Na3Sc2SbTe6 (C2/m)
functional: r2SCAN+rVV10
theoretical lowest direct bandgap including spin-orbit interaction: 1.62 eV

Rb4Pa3PuS12 (Im-3m)
functional: r2SCAN+rVV10
ΔE to next VB (same spin): 0.00 eV

Nb6Mo5Al (Immm)
functional: r2SCAN meta-GGA
volume: 17 Å³/atom

Y4PtPS2 (P2/m)
functional: r2SCAN meta-GGA
unscreened Drude plasma frequency ħω_p: 2.71 eV
smallest principal Drude plasma energy ħω_p: 2.31 eV
energy of the lowest-lying plasmon: 1.87 eV
transparency window width above the plasmon energy: 0.00 eV
solar absorptivity of the opaque material: 58 %
luminous transmittance of a 10 nm thick film: 58 %

Na3ScNp2S6 (C2/m)
functional: r2SCAN meta-GGA
Bader partial charge averaged over Na sites: 0.87 e
Bader partial charge averaged over Sc sites: 1.88 e
Bader partial charge averaged over Np sites: 1.88 e
Bader partial charge averaged over S sites: -1.37 e

K2NaCuF6 (Fm-3m)
functional: r2SCAN meta-GGA
main component Vzz of the EFG tensor at F: 12.1 ×10²¹ V/m²
EFG asymmetry parameter η at the F site: 0.00

Y7Co6Al7 (P4/mbm)
functional: r2SCAN meta-GGA
net spin moment: 0.1 μB per atom

Rb2Pu3O8(TeO3)2 (P-1)
functional: r2SCAN+U
saturation magnetization: 0.19 T

Li5SnAs3 (C2/c)
functional: r2SCAN meta-GGA
main component Vzz of the EFG tensor at Sn: -13.5 ×10²¹ V/m²
EFG asymmetry parameter η at the Sn site: 0.89

CuRhS2 (R3m)
functional: r2SCAN meta-GGA
volume: 16 Å³/atom

Rb2NaGaBi2 (Ibam)
functional: r2SCAN + SOC
r2SCAN+SOC band gap: 0.17 eV

CuGe13Si17P (Pm)
functional: r2SCAN meta-GGA
Cu 3d partial density of states at the Fermi level per eV per Cu atom: 0.20
Ge 4s partial density of states at the Fermi level per eV per Ge atom: 0.010
Ge 4p partial density of states at the Fermi level per eV per Ge atom: 0.034
Si 3p partial density of states at the Fermi level per eV per Si atom: 0.084
P 3p partial density of states at the Fermi level per eV per P atom: 0.15

La4CoPt (C2/c)
functional: r2SCAN meta-GGA
colour parameter L*: 75
CIELAB a* (+ red, − green): -1
b* (CIELAB color): 0.00
C*ab: 1

MgRh4Zn2In (P4/mmm)
functional: r2SCAN meta-GGA
absorptive part of the interband relative permittivity at 0.5 eV: 24
absorptive part of the interband relative permittivity at 0.75 eV: 20
absorptive part of the interband relative permittivity at 1 eV: 14
absorptive part of the interband relative permittivity at 1.25 eV: 12
absorptive part of the interband relative permittivity at 1.5 eV: 12
absorptive part of the interband relative permittivity at 2 eV: 14

ScGaO3 (Pnma)
functional: r2SCAN + SOC
spin splitting ΔEVB: 0.00 meV
valence-band spin-splitting strength αv: 0.00 eV Å
CB spin splitting: 0.00 meV
spin-splitting strength α in the conduction band: 0.00 eV Å

KFe(HPO3)2 (P6_3mc)
functional: r2SCAN+U
formation energy per atom: -1.9 eV atom⁻¹

La2Cu3AlGe4 (P-4m2)
functional: r2SCAN meta-GGA
mean ε2 over 800–2500 nm (interband only, no Drude term): 31

YGa2 (I4_1/amd)
functional: r2SCAN meta-GGA
ρ × λ (worst axis): 15.0 ×10⁻¹⁶ Ω m²

La2HgOsO8 (C2/m)
functional: r2SCAN meta-GGA
Eg (r2SCAN, no SOC): 1.15 eV

NiPdSe3 (P2_1/m)
functional: r2SCAN meta-GGA
free-carrier plasma frequency: 1.89 eV
RMS Fermi velocity: 2.60 ×10⁵ m/s
figure of merit ρ0λ: 38.0 ×10⁻¹⁶ Ω m²
ωp,min: 1.68 eV
maximum plasma frequency: 2.00 eV
best-axis ρλ: 34.4 ×10⁻¹⁶ Ω m²

ordered In0.5Al0.5Sb (R3m)
functional: r2SCAN+rVV10
B/G ratio: 1.91
longitudinal elastic wave velocity (vl): 4.16 km s⁻¹
transverse acoustic velocity: 2.31 km s⁻¹
average speed of sound: 2.57 km s⁻¹
θ_Debye: 241 K
minimum lattice thermal conductivity κ_min: 0.49 W m-1 K-1

Tl2MnGeSe4 (I-42m)
functional: r2SCAN+rVV10
main component Vzz of the EFG tensor at Tl: -5.40 ×10²¹ V/m²
EFG asymmetry parameter η at the Tl site: 0.10
main component Vzz of the EFG tensor at Mn: -2.73 ×10²¹ V/m²
EFG asymmetry parameter η at the Mn site: 0.00
absolute value of eQV_zz/h at the manganese nucleus: 21.8 MHz
Mn NQR frequency ν_NQR (highest line): 6.53 MHz

TiNbZn2 (P4/mmm)
functional: r2SCAN meta-GGA
absorptive part of the interband relative permittivity at 0.5 eV: 68
absorptive part of the interband relative permittivity at 0.75 eV: 41
absorptive part of the interband relative permittivity at 1 eV: 30
absorptive part of the interband relative permittivity at 1.25 eV: 23
absorptive part of the interband relative permittivity at 1.5 eV: 19
absorptive part of the interband relative permittivity at 2 eV: 18

C10H15Br2N3Zn (P-1)
functional: r2SCAN+rVV10
elastic stiffness C24: -1.6 GPa
elastic stiffness C25: -0.3 GPa
elastic stiffness C26: 0.0 GPa
elastic stiffness C34: 1.0 GPa
elastic stiffness C35: 1.0 GPa
elastic stiffness C36: 1.8 GPa